DFT results

TlCrIO6 (C2), spins up-up-down by MGGAC => magnetic moment 0.07 μB/atom
FeCo4Zn5 (P4/mmm) by r²SCAN+rVV10 => magnetic moment 0.90 μB/atom